DFT results

Formula & System & Method & Remark & Result \\
\hline
monoclinic HfO$_2$ & (Ta$_{Hf}$–Mg$_{Hf}$) defect complex, charge 0, spin 1/2, about C1 symmetry, nucleus: Hf with 7 O at 2.03 to 2.21 Å, 2.17 Å from the atom with the most spin & HSE06 & this charge is never the stable one; the isotropic part lacks core polarization & ¹⁷⁷Hf principal hyperfine coupling constant (smallest in magnitude) -17.9 MHz; ¹⁷⁷Hf principal hyperfine coupling constant (middle by magnitude) -18.6 MHz; ¹⁷⁷Hf HFC principal value A$_{ii}$ (greatest in magnitude) -20.9 MHz \\
low-cristobalite SiO$_2$(101) (NH$_2$ coverage: 4.9 nm⁻²) & band of the N-H stretch of weakly hydrogen-bonded NH2 bonded to Hf and Si (the higher in wavenumber of 2 such; one mode per cell) at the reacting site after the step N-H* + Hf(NEtMe)4 → N-Hf(NEtMe)3* + HNEtMe, 1.6 nm² cell & rev-vdW-DF2 & not checked against measurements; one of several forms of this termination; the product may have lower forms & IR intensity per cell from the dynamic dipole normal to the surface 18 km/mol \\